Computed values

Calculations on a Zn atom (neighbours O at 1.89, 1.97 and 2.04 Å; nearest metal Ga at 2.61 Å; 2.54 Å from the defect) at an O vacancy holding one H (charge 0; as H on metal; the missing O was bonded to 2 Ga and 1 Zn; nearest metals Ga at 1.9 Å, Ga at 2.0 Å, Ga at 2.5 Å, Zn at 2.5 Å and Zn at 3.1 Å) in a-GaZnO (Ga:Zn = 1:5) with HSE06 on r2SCAN geometries (remark: not checked against measurements; a learned potential made the glass; the isotropic part lacks core polarization; this form is never the stable one in HSE06) yield an isotropic ⁶⁷Zn hyperfine coupling of 112 MHz, a principal ⁶⁷Zn hyperfine value (smallest in size) of 100 MHz, a principal ⁶⁷Zn hyperfine value (middle in size) of 111 MHz and a principal ⁶⁷Zn hyperfine value (largest in size) of 125 MHz.
Calculations on a Zn atom (neighbours O at 1.92, 1.93, 1.94 and 2.28 Å; nearest metal Ga at 2.72 Å; 2.33 Å from the defect) at an O vacancy (charge +1; the missing O was bonded to 1 Ga and 2 Zn; nearest metals Ga at 1.7 Å, Zn at 2.0 Å, Zn at 2.3 Å, Ga at 3.2 Å and Ga at 3.5 Å) in a-GaZnO (Ga:Zn = 1:2) with LAK on r2SCAN geometries (remark: not checked against measurements; a learned potential made the glass; the isotropic part lacks core polarization; this form is never the stable one in HSE06) yield an isotropic ⁶⁷Zn hyperfine coupling of -9.8 MHz, a principal ⁶⁷Zn hyperfine value (smallest in size) of -7.3 MHz, a principal ⁶⁷Zn hyperfine value (middle in size) of -10.1 MHz and a principal ⁶⁷Zn hyperfine value (largest in size) of -12.1 MHz.
With r²SCAN, we obtain for a Zn atom (neighbours O at 1.91, 1.94, 2.09, 2.17 and 2.29 Å; nearest metal Ga at 2.95 Å; 4.87 Å from the defect) at an O vacancy holding one H (charge 0; as H on metal; the missing O was bonded to 1 In, 1 Ga and 2 Zn; nearest metals Ga at 1.8 Å, Zn at 2.1 Å, In at 2.4 Å, Zn at 2.5 Å and Ga at 3.5 Å) in amorphous InGaZnO4 cooled from the melt at 3 K/ps (remark: not checked against measurements; a learned potential made the glass; it may ionize in a larger cell; the isotropic part lacks core polarization; this form is never the stable one in HSE06) an isotropic ⁶⁷Zn hyperfine coupling of 22.2 MHz, a principal ⁶⁷Zn hyperfine value (smallest in size) of 21.3 MHz, a principal ⁶⁷Zn hyperfine value (middle in size) of 21.5 MHz and a principal ⁶⁷Zn hyperfine value (largest in size) of 23.7 MHz.
Calculations on a Zn atom (neighbours O at 1.92, 1.93, 2.02 and 2.04 Å; nearest metal Ga at 2.88 Å; 2.36 Å from the defect) at interstitial H (charge 0; as H on metal; nearest metals Zn at 1.8 Å, Zn at 2.1 Å, Ga at 2.4 Å, Zn at 2.4 Å and Zn at 2.9 Å) in amorphous indium gallium zinc oxide with an atomic ratio of In:Ga:Zn = 1:1:4 with HSE06 on r2SCAN geometries (remark: a learned potential made the glass; the isotropic part lacks core polarization; this form is never the stable one in HSE06) yield an isotropic ⁶⁷Zn hyperfine coupling of -11.3 MHz, a principal ⁶⁷Zn hyperfine value (smallest in size) of -10.7 MHz, a principal ⁶⁷Zn hyperfine value (middle in size) of -11.2 MHz and a principal ⁶⁷Zn hyperfine value (largest in size) of -12.0 MHz.
With r²SCAN, we obtain for a Zn atom (neighbours O at 1.85, 1.91 and 2.02 Å; H at 1.76 Å; nearest metal Zn at 2.85 Å; 1.76 Å from the defect) at interstitial H (charge 0; as H on metal; nearest metals Zn at 1.8 Å, Zn at 1.8 Å, Ga at 2.4 Å, Ga at 2.7 Å and Zn at 3.0 Å) in amorphous indium gallium zinc oxide with an atomic ratio of In:Ga:Zn = 1:3:6 (remark: a learned potential made the glass; the structure isn't a minimum in HSE06; the isotropic part lacks core polarization; this form is never the stable one in HSE06) an isotropic ⁶⁷Zn hyperfine coupling of -46.8 MHz, a principal ⁶⁷Zn hyperfine value (smallest in size) of -30.1 MHz, a principal ⁶⁷Zn hyperfine value (middle in size) of -49.0 MHz and a principal ⁶⁷Zn hyperfine value (largest in size) of -61.4 MHz.
Calculations on a Zn atom (neighbours O at 1.92, 1.99 and 1.99 Å; H at 1.78 Å; nearest metal Zn at 2.83 Å; 1.78 Å from the defect) at interstitial H (charge 0; as H on metal; nearest metals Zn at 1.6 Å, Zn at 1.8 Å, In at 2.7 Å, Zn at 2.9 Å and Zn at 2.9 Å) in a-InZnO (In:Zn = 1:5) with r²SCAN (remark: a learned potential made the glass; the structure isn't a minimum in HSE06; the isotropic part lacks core polarization; this form is never the stable one in HSE06) yield an isotropic ⁶⁷Zn hyperfine coupling of -22.1 MHz, a principal ⁶⁷Zn hyperfine value (smallest in size) of -10.3 MHz, a principal ⁶⁷Zn hyperfine value (middle in size) of -26.6 MHz and a principal ⁶⁷Zn hyperfine value (largest in size) of -29.4 MHz.
With r²SCAN, we obtain for a Zn atom (neighbours O at 1.87, 1.94, 2.04 and 2.28 Å; nearest metal Zn at 2.84 Å; 3.22 Å from the defect) at an O vacancy (charge +1; the missing O was bonded to 1 Ga and 2 Zn; nearest metals Ga at 1.5 Å, Zn at 2.1 Å, Zn at 2.2 Å, Ga at 2.9 Å and Ga at 3.2 Å) in a-GaZnO (Ga:Zn = 1:1) (remark: not checked against measurements; a learned potential made the glass; the isotropic part lacks core polarization; this form is never the stable one in HSE06) an isotropic ⁶⁷Zn hyperfine coupling of 16.6 MHz, a principal ⁶⁷Zn hyperfine value (smallest in size) of 15.9 MHz, a principal ⁶⁷Zn hyperfine value (middle in size) of 16.3 MHz and a principal ⁶⁷Zn hyperfine value (largest in size) of 17.7 MHz.
With LAK on r2SCAN geometries, we obtain for a Zn atom (neighbours O at 1.93, 1.95, 1.95 and 2.12 Å; H at 1.96 Å; nearest metal Zn at 2.98 Å; 1.96 Å from the defect) at interstitial H (charge 0; as H on metal; nearest metals Zn at 1.7 Å, Zn at 2.0 Å, Ga at 2.6 Å, Ga at 3.3 Å and In at 3.3 Å) in amorphous indium gallium zinc oxide with an atomic ratio of In:Ga:Zn = 1:1:2 (remark: a learned potential made the glass; the structure isn't a minimum in HSE06; the isotropic part lacks core polarization; this form is never the stable one in HSE06) an isotropic ⁶⁷Zn hyperfine coupling of -35.9 MHz, a principal ⁶⁷Zn hyperfine value (smallest in size) of -26.6 MHz, a principal ⁶⁷Zn hyperfine value (middle in size) of -38.2 MHz and a principal ⁶⁷Zn hyperfine value (largest in size) of -42.9 MHz.